r²SCAN gives ScZrSb [I4/mmm] a ħω_p of 3.47 eV, a root-mean-square Fermi velocity of 3.12 ×10⁵ m/s, a ρλ of 14.3 ×10⁻¹⁶ Ω m², a lowest plasma frequency ωp of 2.49 eV, a maximum plasma frequency of 3.86 eV and a resistivity–mean free path product along the best axis of 11.6 ×10⁻¹⁶ Ω m².

r²SCAN predicts that CoGaAl [Pnma] has a ħω_p of 3.63 eV, a root-mean-square Fermi velocity of 4.11 ×10⁵ m/s, a ρλ of 16.0 ×10⁻¹⁶ Ω m², a lowest plasma frequency ωp of 2.85 eV, a maximum plasma frequency of 4.69 eV and a resistivity–mean free path product along the best axis of 9.30 ×10⁻¹⁶ Ω m².

r²SCAN predicts that Ta6VMn5 [Cmmm] has a ħω_p of 3.76 eV, a root-mean-square Fermi velocity of 4.41 ×10⁵ m/s, a ρλ of 17.2 ×10⁻¹⁶ Ω m², a lowest plasma frequency ωp of 3.41 eV, a maximum plasma frequency of 3.98 eV and a resistivity–mean free path product along the best axis of 15.2 ×10⁻¹⁶ Ω m².

r²SCAN predicts that BaMg4Pd2 [P4_2/mnm] has a ħω_p of 4.42 eV, a root-mean-square Fermi velocity of 6.52 ×10⁵ m/s, a ρλ of 17.6 ×10⁻¹⁶ Ω m², a lowest plasma frequency ωp of 4.02 eV, a maximum plasma frequency of 5.13 eV and a resistivity–mean free path product along the best axis of 13.2 ×10⁻¹⁶ Ω m².